First-principles data

- triclinic Ge₄SeS₃ (P-1, No. 2), point defect Bᵢ, alloy with ordered site occupancies: r²SCAN+rVV10 (remark: the spin is unsure; a lower state may be missing; this charge state isn't settled) m_loc(B), q = +2, PAW-sphere projection 0.05 μ_B, m_loc(B), q = -2, PAW-sphere projection 0.09 μ_B